First-principles data

Compound	Space group	Method	Result
orthorhombic ordered Ba0.5Sr0.5Hf0.5Ti0.5O3	Pmm2	LDA	average electron effective mass 0.60 m₀
tetragonal LaCuTi2O6	P4/mmm	PBE	enthalpy of formation -2.66 eV per atom